With r²SCAN+SOC, we obtain for the (110) face of Y$_{5}$PdTe$_{4}$ (I4/m, tetragonal) (13.4 Å film) a DOS within ~0.2 eV of E$_{F}$ of 0.736 states/eV per atom. Calculations on Zn$_{2}$Al$_{7}$ (P$\bar{3}$1m, trigonal) with r²SCAN yield a DOS within ~0.2 eV of E$_{F}$ of 0.325 states/eV per atom. With r²SCAN, we obtain for the (0001) face of PdCu$_{3}$Ga$_{3}$ (P6$_{3}$/m, hexagonal) (4.2 Å film) a DOS within ~0.2 eV of E$_{F}$ of 0.406 states/eV per atom. Calculations on BaPd$_{2}$Al (Pmmn, orthorhombic) with r²SCAN yield a DOS within ~0.2 eV of E$_{F}$ of 0.345 states/eV per atom. With MGGAC, we obtain for a (110)-oriented film of YAuCuIn (about 10 Å thick, with Pt for the outermost Au) (remark: doubtful) a DOS within ~0.2 eV of E$_{F}$ of 0.557 states/eV per atom. With HISS, we obtain for the (11$\bar{2}$0) face of Sc$_{4}$PtCu$_{2}$Al (R$\bar{3}$m, rhombohedral) (11.5 Å film) a DOS within ~0.2 eV of E$_{F}$ of 0.546 states/eV per atom. Calculations on the (100) face of Mn$_{2}$Pt$_{5}$Zn (Pbam, orthorhombic) (13.6 Å film) with HSE06 yield a DOS within ~0.2 eV of E$_{F}$ of 0.351 states/eV per atom, a spin polarization around the Fermi energy of -18.64 % and a highest spin moment of any atom of 4.485 μ_B. Calculations on Co$_{4}$Pd (R$\bar{3}$m, rhombohedral) with optB88-vdW yield a DOS within ~0.2 eV of E$_{F}$ of 0.967 states/eV per atom, a spin polarization around the Fermi energy of -66.15 % and a highest spin moment of any atom of 1.693 μ_B.